* amorphous indium zinc oxide with an atomic In:Zn ratio of 1:5, O atom (of a hydroxyl; neighbours Zn at 1.97 Å (which has 5 O), Zn at 2.03 Å (5 O), Zn at 2.10 Å (5 O); H at 0.969 Å; 0.97 Å from the defect) at interstitial H (charge +1; as a hydroxyl; nearest metals Zn at 2.4 Å, Zn at 2.5 Å, Zn at 2.6 Å, Zn at 2.6 Å and Zn at 2.7 Å): r2SCAN (remark: not checked against measurements; a learned potential made the glass; includes a lasting rearrangement of the glass; without the cell's charged background, about 0.2 eV higher per unit of positive charge; with the core hole its sign may differ) initial-state ΔBE(O 1s) vs. the O mean in the defect-free film 0.50 eV, initial-state contribution to the O 1s binding energy shift, referenced to the same atom with no defect present 1.03 eV
* amorphous InGaZnO_x (In/Ga/Zn molar ratio 1/1/4), O atom (bonded to 1 In and 3 Zn; 3.04 Å from the defect) at an O vacancy (charge 0; the missing O was bonded to 4 Zn; nearest metals Zn at 1.7 Å, Zn at 1.8 Å, Zn at 2.0 Å, Zn at 2.1 Å and Zn at 2.8 Å): r2SCAN (remark: not checked against measurements; a learned potential made the glass; with the core hole its sign may differ) initial-state ΔBE(O 1s) vs. the O mean in the defect-free film -0.07 eV, initial-state contribution to the O 1s binding energy shift, referenced to the same atom with no defect present 0.12 eV
* amorphous form of InGaZnO4, O atom (bonded to 2 In and 1 Ga; 2.60 Å from the defect) at an O vacancy holding two H (charge 0; as two H on metals; the missing O was bonded to 3 In and 1 Zn; nearest metals Zn at 1.9 Å, In at 2.2 Å, In at 2.2 Å, In at 2.3 Å and Zn at 3.0 Å): r2SCAN (remark: not checked against measurements; a learned potential made the glass; with the core hole its sign may differ) initial-state ΔBE(O 1s) vs. the O mean in the defect-free film -0.19 eV, initial-state contribution to the O 1s binding energy shift, referenced to the same atom with no defect present -0.08 eV
* amorphous In-Ga oxide (In:Ga = 1:5), O atom (bonded to 1 In and 2 Ga; 2.83 Å from the defect) at interstitial H (charge -1; as H on metal; nearest metals Ga at 1.5 Å, Ga at 2.8 Å, Ga at 3.1 Å, Ga at 3.3 Å and In at 3.4 Å): r2SCAN (remark: not checked against measurements; a learned potential made the glass; usually not the lowest form at this charge; without the cell's charged background, about 0.2 eV higher per unit of positive charge; with the core hole its sign may differ) initial-state ΔBE(O 1s) vs. the O mean in the defect-free film -0.54 eV, initial-state contribution to the O 1s binding energy shift, referenced to the same atom with no defect present -0.43 eV